Q: What does transition-state theory on r2SCAN+rVV10 give for the reaction Si2H6 → SiH2(SiH3)* + H* on amorphous HfO2 with 6.7 OH per nm² (1.19 nm² cell, gas at 10 Pa) (remark: this method missed its lab check on sticking probabilities; a lower path may exist; one patch of a glass that a learned potential made; other bonds change too; the product can fall back, so it assumes a further step that takes 1 s; the saddle may be that of another motion; with estimated vibrations)?
A: The log10 of the net rate per site in s⁻¹, ignoring competing reactions (150 °C) is -12.5, the log10 of the net rate per site in s⁻¹, ignoring competing reactions (250 °C) is -12.7, the log10 of the net rate per site in s⁻¹, ignoring competing reactions (350 °C) is -12.8 and the log10 of the net rate per site in s⁻¹, ignoring competing reactions (450 °C) is -12.9.